Simulation summary

gas-phase dissociative ionization e⁻ + GaMe2(NMe2) → GaMe(NMe2)⁺ + CH3 + 2 e⁻
functional: PBE0-D3(BJ)//ωB97X-D3(BJ)
remark: not checked against measurements
thermochemical threshold energy at 0 K: 9.28 eV